With HSE06, we obtain for Al on Ga's site next to Fe on Ga's site in wurtzite GaN [P63mc] (charge 0, spin 5/2, about C1 symmetry, nucleus: Ga with 4 N at 1.94 to 1.95 Å, 3.18 Å from the atom with the most spin, the lower in isotropic coupling's size of 2 such) (remark: the isotropic part lacks core polarization) a gallium-69 hyperfine parameter along the principal axis of weakest coupling of 4.68 MHz, an intermediate-magnitude principal value of the ⁶⁹Ga hyperfine tensor of 5.42 MHz and a ⁶⁹Ga principal hyperfine coupling constant (largest in magnitude) of 8.03 MHz.